Computed values

reaction Ru(tmm)(CO)3* → Ru(CO)3* + tmm* on Ru(0001) precovered with 1.9 tmm per nm², 1.59 nm² cell, tmm: trimethylenemethane by r²SCAN+rVV10//rev-vdW-DF2 (remark: the same calculation in rev-vdW-DF2 missed its lab check on clean surfaces' barriers; DFT didn't follow the whole path; the clean surface's value is doubtful; it binds differently on the clean surface) -> E_TS(covered) − E_TS(clean), both relative to the gas phase 1.08 eV
SiH4* → SiH3* + H* on Mo(110) precovered with 2.9 (CH3)3CN/nm², A = 1.75 nm² by optB88-vdW//rev-vdW-DF2 (remark: the same calculation in rev-vdW-DF2 missed its lab check on clean surfaces' barriers; the clean surface's cell may differ in width; the clean surface's value is doubtful) -> E_TS(covered) − E_TS(clean), both relative to the gas phase 0.36 eV